Calculated properties

Q: What does r2SCAN meta-GGA give for InNaCl<sub>2</sub>F<sub>2</sub> (P2/c)?
A: The fluorine 2p occupation number per atom is 5.7 and the occupied F 2p band center relative to the valence band maximum is -2.18 eV.

Task: estimate the r2SCAN+rVV10 result for Fe2VSe3 (P21/m).
Answer: hole mass along the b-axis 0.20 m0 and hole effective mass along the a axis 1.8 m0

Q: What does r2SCAN meta-GGA give for AlGa<sub>2</sub>Cu<sub>9</sub> (P4/mmm)?
A: The unscreened free-carrier plasma energy ħω_p is 8.44 eV, the smallest eigenvalue of the unscreened plasma frequency tensor is 8.33 eV, the lowest plasmon energy is 16.49 eV, the plasmonic quality factor −ε<sub>1</sub>/ε<sub>2</sub> at 633 nm is 1.1, the absorptance averaged over the solar spectrum in the opaque limit is 21 % and the daylight transmittance of a 10 nm film is 37 %.

Task: estimate the r2SCAN meta-GGA result for Zn<sub>3</sub>Pt<sub>7</sub> (C2/m).
Answer: color coordinate L* 83, color coordinate a* 0.00, b* 1 and CIELAB chroma 1

Q: What does r2SCAN meta-GGA give for AuAgO<sub>2</sub> (I4<sub>1</sub>22)?
A: The Drude plasma frequency is 0.81 eV, the √⟨v_F²⟩ is 1.73 ×10⁵ m/s, the figure of merit ρ<sub>0λ</sub> is 146 ×10⁻¹⁶ Ω m², the plasma frequency along the direction where it is lowest is 0.74 eV, the plasma frequency along the direction where it is highest is 0.84 eV and the electrical resistivity times electron mean free path (ρ·λ) for transport along the best axis is 146 ×10⁻¹⁶ Ω m².

Task: estimate the r2SCAN meta-GGA result for the Mössbauer signal from 99Ru nuclei in RuNiCr<sub>2</sub> (P4/mmm).
Answer: Ru Mössbauer shift δ (w.r.t. Ru metal) 0.10 mm/s, nuclear quadrupole coupling constant of ruthenium 0.18 mm/s, principal component of the electric field gradient at the ruthenium site 2.32 ×10²¹ V/m² and EFG asymmetry (Ru) 0.00

Q: What does r2SCAN meta-GGA give for Sn<sub>2</sub>Rh<sub>4</sub>Mn (R-3m)?
A: The cell volume per atom is 16.6 Å³/atom.

Task: estimate the r2SCAN meta-GGA result for In<sub>5</sub>PtIrLa (Imm2).
Answer: cell volume per atom 22.8 Å³/atom

Task: estimate the r2SCAN meta-GGA result for Sn<sub>4</sub>Au<sub>3</sub>AgBa<sub>2</sub> (P-4m2).
Answer: computed band gap including spin-orbit coupling 0.00 eV

Q: What does HSE06 hybrid DFT give for BaSiAs<sub>3</sub> (P1)?
A: The computed bandgap is 0.00 eV.

Task: estimate the r2SCAN+rVV10 result for HgHfS2 (R3m).
Answer: mean Bader effective charge Q<sub>B</sub> of Hg 0.04 e, mean Bader effective charge Q<sub>B</sub> of Hf 2.22 e and mean Bader effective charge Q<sub>B</sub> of S -1.13 e

Q: What does r2SCAN+rVV10 give for Ag3SnSe2S2 (C2)?
A: The λ<sub>dip</sub> (reflectance) is 470 nm and the reflectance at the dip is 16 %.

Task: estimate the r2SCAN meta-GGA result for potassium mercury aluminum fluoride (KHgAlF₆) (P3̄1c).
Answer: abs(C<sub>Q</sub>) for Al 0.540 MHz, highest nuclear quadrupole resonance frequency of aluminum 0.162 MHz, principal component of the electric field gradient at the fluorine site -6.41 ×10²¹ V/m² and EFG asymmetry (F) 0.90

Task: estimate the r2SCAN meta-GGA result for Sc<sub>6</sub>C<sub>2</sub>PS<sub>3</sub> (C2/m).
Answer: density of states at the Fermi energy 0.18 per eV per atom

Task: estimate the r2SCAN meta-GGA result for GaLi<sub>3</sub>Cs<sub>2</sub>S<sub>4</sub> (Ibam).
Answer: conduction-band effective mass 0.49 m0

Q: What does HSE06 hybrid DFT give for Mn<sub>2</sub>SiO<sub>5</sub> (Pnnm)?
A: The computed E<sub>g</sub>^dir is 2.89 eV.

Task: estimate the r2SCAN+U result for MoSnBiO<sub>6</sub> (P4<sub>2</sub>nm).
Answer: effective mass of holes in the a–b plane 3.3 m0 and hole effective mass along the c axis 0.72 m0

Task: estimate the r2SCAN meta-GGA result for CdCoDy<sub>4</sub> (F-43m).
Answer: dysprosium 5d density of states at the Fermi energy per eV per dysprosium atom 0.79, cobalt 3d density of states at the Fermi energy per eV per cobalt atom 0.34 and cadmium 4d density of states at the Fermi energy per eV per cadmium atom 0.014

Task: estimate the r2SCAN meta-GGA result for MoCoZn2 (P4mm).
Answer: principal component of the electric field gradient at the molybdenum site 5.08 ×10²¹ V/m², EFG asymmetry (Mo) 0.00, abs(C<sub>Q</sub>) for Mo 2.70 MHz, highest nuclear quadrupole resonance frequency of molybdenum 0.811 MHz, principal component of the electric field gradient at the cobalt site 2.02 ×10²¹ V/m² and EFG asymmetry (Co) 0.00

Task: estimate the r2SCAN+rVV10 shifted to the HSE06 gap result for ZrMnS<sub>4</sub> (P2/m).
Answer: refractive index at 589 nm for light polarized at 43° to a 3.49, refractive index at 42° from [001] at a wavelength of 589 nm 3.69 and RI at 589 nm (along b) 4.36

Q: What does r2SCAN+rVV10 give for MnFe2Te3 (P21/m)?
A: The manganese 3d occupation number per atom is 5.5, the mean energy of the filled manganese 3d states measured from the Fermi level is -3.42 eV, the iron 3d occupation number per atom is 6.6, the mean energy of the filled iron 3d states measured from the Fermi level is -3.25 eV, the tellurium 5s occupation number per atom is 1.9 and the mean energy of the filled tellurium 5s states measured from the Fermi level is -11.66 eV.

Q: What does HSE06 hybrid DFT give for C<sub>12</sub>H<sub>14</sub>N<sub>2</sub>O<sub>8</sub>S<sub>2</sub> (P2<sub>1</sub>/c)?
A: The computed bandgap is 4.69 eV.

Q: What does r2SCAN+rVV10 give for YCa<sub>4</sub>Se<sub>5</sub> (I4/mmm)?
A: The shear elastic modulus is 40.2 GPa, the tensile modulus is 98.6 GPa, the ν is 0.23, the theoretical density is 4.25 g/cc, the modulus of hydrostatic compression is 60.0 GPa and the universal elastic anisotropy (A<sub>U</sub>) is 0.67.

Q: What does r2SCAN meta-GGA give for RhHfCa (P4/nmm)?
A: The mean Bader effective charge Q<sub>B</sub> of Ca is 1.31 e, the mean Bader effective charge Q<sub>B</sub> of Hf is 1.25 e and the mean Bader effective charge Q<sub>B</sub> of Rh is -2.57 e.

Q: What does r2SCAN meta-GGA give for NaZnMoO<sub>5</sub>H (Pnma)?
A: The pressure derivative of the band gap is -66.8 meV/GPa, the computed ∂E<sub>g</sub>/∂(ln V) is 4.13 eV, the computed direct-gap volume deformation potential a<sub>V</sub> is 4.61 eV and the modulus of hydrostatic compression is 61.9 GPa.

Task: estimate the r2SCAN meta-GGA result for Mg4PdCu3 (P4/mmm).
Answer: Re(ε) at 633 nm -14 and imaginary part of the dielectric constant at a wavelength of 633 nm 12

Task: estimate the r2SCAN meta-GGA result for Ru<sub>3</sub>NiSc<sub>2</sub> (R-3m) (remark: metallic, and in good metals electrons carry most of the heat).
Answer: electronic thermal conductivity κ<sub>e</sub> at 300 K estimated using the Wiedemann-Franz law 20 W m⁻¹ K⁻¹, B/G 2.92, v<sub>l</sub> 5.89 km s⁻¹, transverse wave speed c<sub>T</sub> 2.85 km s⁻¹, average sound speed v<sub>avg</sub> 3.21 km s⁻¹, Debye temperature θ<sub>D</sub> 383 K and glass limit of κ<sub>lat</sub> 1.0 W m⁻¹ K⁻¹

Task: estimate the r2SCAN meta-GGA result for NiSrN<sub>3</sub> (C2/m).
Answer: K<sub>0</sub> 45 GPa

Q: What does HSE06 hybrid DFT give for PdCuRbF<sub>5</sub> (Imma)?
A: The maximum absolute local magnetic moment on Cu (atomic-sphere integration) is 0.83 μ_B.

Q: What does r2SCAN meta-GGA give for Zn<sub>2</sub>Cu<sub>4</sub>La (I4/mmm)?
A: The lanthanum 5d occupation number per atom is 3.0, the mean energy of the filled lanthanum 5d states measured from the Fermi level is -2.70 eV, the lanthanum 4f occupation number per atom is 0.2, the mean energy of the filled lanthanum 4f states measured from the Fermi level is -2.13 eV, the copper 3d occupation number per atom is 9.7 and the mean energy of the filled copper 3d states measured from the Fermi level is -3.19 eV.

Q: What does r2SCAN meta-GGA give for Ce2TiReN6 (P21/c)?
A: The mean imaginary dielectric constant ε₂ due to interband transitions at wavelengths of 800 to 2500 nm is 14.

Q: What does r2SCAN meta-GGA give for SnAg<sub>5</sub>Mg<sub>2</sub> (I4/mmm)?
A: The Drude plasma frequency is 6.73 eV, the √⟨v_F²⟩ is 10.4 ×10⁵ m/s, the figure of merit ρ<sub>0λ</sub> is 12.0 ×10⁻¹⁶ Ω m², the plasma frequency along the direction where it is lowest is 6.49 eV, the plasma frequency along the direction where it is highest is 6.84 eV and the electrical resistivity times electron mean free path (ρ·λ) for transport along the best axis is 11.4 ×10⁻¹⁶ Ω m².